First-principles data

crystal; symmetry; theory; result
SrThN2; R-3m, rhombohedral; r2SCAN+rVV10; "frequency of the lowest Γ-point optical mode 88 1/cm; maximum zone-center phonon frequency with LO-TO splitting 531 1/cm; average frequency ω_avg of the polar lattice vibrations 171 1/cm"
RbNa2Au3P2; R-3m, rhombohedral; r2SCAN+rVV10; "frequency of the lowest Γ-point optical mode 27 1/cm; maximum zone-center phonon frequency with LO-TO splitting 357 1/cm"
SrBe2As2; P-3m1, trigonal; r2SCAN+rVV10; "frequency of the lowest Γ-point optical mode 84 1/cm; maximum zone-center phonon frequency with LO-TO splitting 500 1/cm"
Ca3SnSe4; P4/mmm, tetragonal; r2SCAN+rVV10; "frequency of the lowest Γ-point optical mode 37 1/cm; maximum zone-center phonon frequency with LO-TO splitting 252 1/cm"
NaSr2IO6; R-3; r2SCAN+rVV10; "frequency of the lowest Γ-point optical mode 41 1/cm; maximum zone-center phonon frequency with LO-TO splitting 770 1/cm; average frequency ω_avg of the polar lattice vibrations 144 1/cm"
HfTa15O35; Amm2; DFT (r2SCAN); "frequency of the lowest Γ-point optical mode -203 1/cm; frequency of the highest optical mode at q = 0 neglecting LO–TO splitting 872 1/cm"
NbS2ICl; C2/m, monoclinic; r2SCAN+rVV10; "frequency of the lowest Γ-point optical mode -79 1/cm; maximum zone-center phonon frequency with LO-TO splitting 601 1/cm"
LaTeCl; P4/nmm; r2SCAN+rVV10; "frequency of the lowest Γ-point optical mode 63 1/cm; maximum zone-center phonon frequency with LO-TO splitting 247 1/cm"
HgCdPCl; C2/m, monoclinic; r2SCAN+rVV10; "frequency of the lowest Γ-point optical mode -22 1/cm; maximum zone-center phonon frequency with LO-TO splitting 370 1/cm"
KSbTe2; Fdd2, orthorhombic; r2SCAN+rVV10; "frequency of the lowest Γ-point optical mode 28 1/cm; maximum zone-center phonon frequency with LO-TO splitting 174 1/cm"
Cs2ZrO3; Cmcm, orthorhombic; r2SCAN+rVV10; "frequency of the lowest Γ-point optical mode 50 1/cm; maximum zone-center phonon frequency with LO-TO splitting 731 1/cm"
BiBr3; P21/c, monoclinic; r2SCAN+D4; "frequency of the lowest Γ-point optical mode 25 1/cm; maximum zone-center phonon frequency with LO-TO splitting 194 1/cm; smallest principal static dielectric constant 5.15"
NaZnP; P63/mmc, hexagonal; r2SCAN+rVV10; "frequency of the lowest Γ-point optical mode 68 1/cm; maximum zone-center phonon frequency with LO-TO splitting 395 1/cm; average frequency ω_avg of the polar lattice vibrations 165 1/cm"
BaGa2Te4; Cccm; r2SCAN+rVV10; "frequency of the lowest Γ-point optical mode 29 1/cm; maximum zone-center phonon frequency with LO-TO splitting 237 1/cm"
orthorhombic Sr2Si; Pnma; r2SCAN+rVV10; "frequency of the lowest Γ-point optical mode 63 1/cm; maximum zone-center phonon frequency with LO-TO splitting 257 1/cm"
SrB2C2; I4/mcm, tetragonal; r2SCAN+rVV10; "frequency of the lowest Γ-point optical mode 147 1/cm; maximum zone-center phonon frequency with LO-TO splitting 1253 1/cm"